Computed values

With r²SCAN, we obtain for PdAg$_4$Sn (C2/m) an electrons per atom (filled shells, Sn 5p) of 3.1 and a band centre from the Fermi level (filled shells, Sn 5p) of -3.57 eV.
Calculations on Ba2Pt6GeSi (C2/m) with r²SCAN yield an electrons per atom (filled shells, Ge 4p) of 3.0, a band centre from the Fermi level (filled shells, Ge 4p) of -3.93 eV, an electrons per atom (filled shells, Si 3p) of 2.9 and a band centre from the Fermi level (filled shells, Si 3p) of -4.23 eV.
Calculations on Ba$_5$Ga$_3$Al$_2$Sn (P-6m2) with r²SCAN yield an electrons per atom (filled shells, Ba 5p) of 6.0, a band centre from the Fermi level (filled shells, Ba 5p) of -14.47 eV, an electrons per atom (filled shells, Ga 4s) of 1.1, a band centre from the Fermi level (filled shells, Ga 4s) of -6.61 eV, an electrons per atom (filled shells, Ga 4p) of 2.7 and a band centre from the Fermi level (filled shells, Ga 4p) of -2.76 eV.
Calculations on NaBiSnS3 (P21/m) with r2SCAN+rVV10 yield an electrons per atom (filled shells, Bi 6s) of 2.0, a band centre from the valence band top (filled shells, Bi 6s) of -9.89 eV, an electrons per atom (filled shells, Bi 6p) of 2.2, an electrons per atom (filled shells, Sn 5s) of 1.8, a band centre from the valence band top (filled shells, Sn 5s) of -5.38 eV and an electrons per atom (filled shells, Sn 5p) of 1.8.
With r²SCAN, we obtain for CaZn$_2$ (Imma) an electrons per atom (filled shells, Zn 3d) of 10 and a band centre from the Fermi level (filled shells, Zn 3d) of -7.33 eV.
Calculations on Ti$_3$NbGa$_2$ (P4/mmm) with r²SCAN yield an electrons per atom (filled shells, Ga 4p) of 2.4 and a band centre from the Fermi level (filled shells, Ga 4p) of -2.74 eV.
With r2SCAN+rVV10, we obtain for LiCeSb$_2$ (P4/nmm) an electrons per atom (filled shells, Ce 5d) of 2.2, an electrons per atom (filled shells, Ce 4f) of 1.1, a band centre from the Fermi level (filled shells, Ce 4f) of -0.37 eV, an electrons per atom (filled shells, Sb 5s) of 1.6, a band centre from the Fermi level (filled shells, Sb 5s) of -8.99 eV and an electrons per atom (filled shells, Sb 5p) of 3.6.
With r²SCAN, we obtain for Ru$_4$RhPt (C2/m) an electrons per atom (filled shells, Ru 4d) of 7.1, a band centre from the Fermi level (filled shells, Ru 4d) of -3.07 eV, an electrons per atom (filled shells, Rh 4d) of 8.1, a band centre from the Fermi level (filled shells, Rh 4d) of -3.12 eV, an electrons per atom (filled shells, Pt 5d) of 8.8 and a band centre from the Fermi level (filled shells, Pt 5d) of -4.28 eV.
Calculations on La$_6$Ru$_2$Zn (C2/m) with r²SCAN yield an electrons per atom (filled shells, Zn 3d) of 10 and a band centre from the Fermi level (filled shells, Zn 3d) of -7.14 eV.
Calculations on Ge$_{13}$Si$_{16}$P$_3$ (P1) with r²SCAN yield an electrons per atom (filled shells, Ge 4s) of 1.3, a band centre from the Fermi level (filled shells, Ge 4s) of -10.22 eV, an electrons per atom (filled shells, Ge 4p) of 2.7, a band centre from the Fermi level (filled shells, Ge 4p) of -4.76 eV, an electrons per atom (filled shells, Si 3p) of 2.7 and a band centre from the Fermi level (filled shells, Si 3p) of -4.99 eV.
Calculations on Ca$_2$Pt$_6$GeP (Pmmn) with r²SCAN yield an electrons per atom (filled shells, P 3p) of 3.6 and a band centre from the Fermi level (filled shells, P 3p) of -5.50 eV.
With r2SCAN+rVV10, we obtain for Sr$_7$Bi$_3$N$_2$ (Cmmm) an electrons per atom (filled shells, Bi 6s) of 1.8, a band centre from the Fermi level (filled shells, Bi 6s) of -9.90 eV, an electrons per atom (filled shells, Bi 6p) of 4.7, a band centre from the Fermi level (filled shells, Bi 6p) of -1.34 eV, an electrons per atom (filled shells, N 2p) of 4.8 and a band centre from the Fermi level (filled shells, N 2p) of -1.09 eV.
With r²SCAN, we obtain for ZrCoIrZn (F-43m) an electrons per atom (filled shells, Zr 4d) of 3.3, a band centre from the Fermi level (filled shells, Zr 4d) of -2.73 eV, an electrons per atom (filled shells, Co 3d) of 7.9, a band centre from the Fermi level (filled shells, Co 3d) of -1.75 eV, an electrons per atom (filled shells, Ir 5d) of 8.2 and a band centre from the Fermi level (filled shells, Ir 5d) of -2.79 eV.
With r²SCAN, we obtain for CeIrIn$_2$ (Cmcm) an electrons per atom (filled shells, In 5s) of 1.1, a band centre from the Fermi level (filled shells, In 5s) of -6.18 eV, an electrons per atom (filled shells, In 5p) of 2.0 and a band centre from the Fermi level (filled shells, In 5p) of -3.07 eV.
With r²SCAN, we obtain for CrMn$_2$FeN (P4/mmm) an electrons per atom (filled shells, N 2p) of 4.3 and a band centre from the Fermi level (filled shells, N 2p) of -6.09 eV.
With r2SCAN+rVV10, we obtain for C$_{21}$H$_{14}$BrClN$_2$ (P-1) an electrons per atom (filled shells, Br 4p) of 5.0, a band centre from the valence band top (filled shells, Br 4p) of -2.66 eV, an electrons per atom (filled shells, Cl 3p) of 5.1 and a band centre from the valence band top (filled shells, Cl 3p) of -3.31 eV.
Calculations on V$_{12}$GaSn$_3$ (Pmmm) with r²SCAN yield an electrons per atom (filled shells, V 3d) of 4.0, a band centre from the Fermi level (filled shells, V 3d) of -1.49 eV, an electrons per atom (filled shells, Ga 4s) of 1.2, a band centre from the Fermi level (filled shells, Ga 4s) of -7.12 eV, an electrons per atom (filled shells, Ga 4p) of 2.8 and a band centre from the Fermi level (filled shells, Ga 4p) of -2.69 eV.
Calculations on KReF$_8$ (P4/nmm) with r²SCAN yield an electrons per atom (filled shells, K 3p) of 6.0, a band centre from the valence band top (filled shells, K 3p) of -9.27 eV, an electrons per atom (filled shells, Re 5d) of 3.4, a band centre from the valence band top (filled shells, Re 5d) of -5.42 eV, an electrons per atom (filled shells, F 2p) of 5.4 and a band centre from the valence band top (filled shells, F 2p) of -2.21 eV.
Calculations on C12H12CdO6 (C2/c) with r2SCAN+rVV10 yield an electrons per atom (filled shells, Cd 4d) of 10, a band centre from the valence band top (filled shells, Cd 4d) of -6.52 eV, an electrons per atom (filled shells, H 1s) of 0.6, a band centre from the valence band top (filled shells, H 1s) of -6.12 eV, an electrons per atom (filled shells, C 2p) of 2.7 and a band centre from the valence band top (filled shells, C 2p) of -4.81 eV.
Calculations on Ca2La3Ge3 (P63/mcm) with r²SCAN yield an electrons per atom (filled shells, La 5d) of 2.1, a band centre from the Fermi level (filled shells, La 5d) of -1.64 eV, an electrons per atom (filled shells, La 4f) of 0.1, a band centre from the Fermi level (filled shells, La 4f) of -1.07 eV, an electrons per atom (filled shells, Ge 4s) of 1.5 and a band centre from the Fermi level (filled shells, Ge 4s) of -7.64 eV.
With r²SCAN, we obtain for La$_2$Mg$_2$Rh$_4$B (I4/mmm) an electrons per atom (filled shells, B 2p) of 2.6 and a band centre from the Fermi level (filled shells, B 2p) of -4.23 eV.
Calculations on V3Zn3C (Fd-3m) with r²SCAN yield an electrons per atom (filled shells, V 3d) of 4.0, a band centre from the Fermi level (filled shells, V 3d) of -1.98 eV, an electrons per atom (filled shells, Zn 3d) of 9.9, a band centre from the Fermi level (filled shells, Zn 3d) of -7.70 eV, an electrons per atom (filled shells, C 2p) of 3.4 and a band centre from the Fermi level (filled shells, C 2p) of -4.24 eV.
Calculations on Sr$_2$NiPdAl$_4$ (Amm2) with r²SCAN yield an electrons per atom (filled shells, Ni 3d) of 9.0, a band centre from the Fermi level (filled shells, Ni 3d) of -1.99 eV, an electrons per atom (filled shells, Pd 4d) of 9.4, a band centre from the Fermi level (filled shells, Pd 4d) of -3.91 eV, an electrons per atom (filled shells, Al 3p) of 2.5 and a band centre from the Fermi level (filled shells, Al 3p) of -2.61 eV.
Calculations on Ca2RuInN (P4/mmm) with r²SCAN yield an electrons per atom (filled shells, Ru 4d) of 7.1, a band centre from the Fermi level (filled shells, Ru 4d) of -2.27 eV, an electrons per atom (filled shells, In 5s) of 1.6, a band centre from the Fermi level (filled shells, In 5s) of -5.70 eV, an electrons per atom (filled shells, In 5p) of 2.7 and a band centre from the Fermi level (filled shells, In 5p) of -1.73 eV.
With r2SCAN+rVV10, we obtain for KNbI$_6$ (F-43m) an electrons per atom (filled shells, K 3p) of 6.0, a band centre from the valence band top (filled shells, K 3p) of -13.76 eV, an electrons per atom (filled shells, Nb 4d) of 3.9, an electrons per atom (filled shells, I 5p) of 5.2 and a band centre from the valence band top (filled shells, I 5p) of -1.82 eV.
Calculations on HfNb$_5$C$_6$ (C2/m) with r²SCAN yield an electrons per atom (filled shells, Hf 5d) of 2.9, an electrons per atom (filled shells, Nb 4d) of 3.8, an electrons per atom (filled shells, C 2p) of 3.3 and a band centre from the Fermi level (filled shells, C 2p) of -4.33 eV.
With r²SCAN, we obtain for ScHf2Al9 (P4/mmm) an electrons per atom (filled shells, Sc 3d) of 2.2, a band centre from the Fermi level (filled shells, Sc 3d) of -2.30 eV, an electrons per atom (filled shells, Hf 5d) of 3.6, a band centre from the Fermi level (filled shells, Hf 5d) of -2.93 eV, an electrons per atom (filled shells, Al 3p) of 2.1 and a band centre from the Fermi level (filled shells, Al 3p) of -4.10 eV.
Calculations on LaNi2Si (R-3m) with r²SCAN yield an electrons per atom (filled shells, La 5d) of 2.2, a band centre from the Fermi level (filled shells, La 5d) of -2.43 eV, an electrons per atom (filled shells, La 4f) of 0.2, a band centre from the Fermi level (filled shells, La 4f) of -1.75 eV, an electrons per atom (filled shells, Ni 3d) of 8.9 and a band centre from the Fermi level (filled shells, Ni 3d) of -2.16 eV.
Calculations on Pd$_2$Au$_3$Ga$_2$ (C2/m) with r²SCAN yield an electrons per atom (filled shells, Pd 4d) of 9.4, a band centre from the Fermi level (filled shells, Pd 4d) of -3.08 eV, an electrons per atom (filled shells, Au 5d) of 9.7, a band centre from the Fermi level (filled shells, Au 5d) of -4.72 eV, an electrons per atom (filled shells, Ga 4s) of 1.2 and a band centre from the Fermi level (filled shells, Ga 4s) of -7.16 eV.
Calculations on BiZnCoO$_5$ (P2$_1$/c) with r2SCAN+U yield an electrons per atom (filled shells, Bi 6s) of 1.0, a band centre from the valence band top (filled shells, Bi 6s) of -9.19 eV, an electrons per atom (filled shells, Bi 6p) of 1.1, a band centre from the valence band top (filled shells, Bi 6p) of -4.29 eV, an electrons per atom (filled shells, Zn 3d) of 9.9 and a band centre from the valence band top (filled shells, Zn 3d) of -4.34 eV.
With r²SCAN, we obtain for PbGaF$_5$ (C2/c) an electrons per atom (filled shells, Ga 4p) of 0.6, a band centre from the valence band top (filled shells, Ga 4p) of -3.89 eV, an electrons per atom (filled shells, F 2p) of 5.6 and a band centre from the valence band top (filled shells, F 2p) of -2.50 eV.
Calculations on YCuAuGe$_2$ (I-4m2) with r²SCAN yield an electrons per atom (filled shells, Y 4d) of 2.1, a band centre from the Fermi level (filled shells, Y 4d) of -2.87 eV, an electrons per atom (filled shells, Cu 3d) of 9.7, a band centre from the Fermi level (filled shells, Cu 3d) of -3.37 eV, an electrons per atom (filled shells, Au 5d) of 9.6 and a band centre from the Fermi level (filled shells, Au 5d) of -5.82 eV.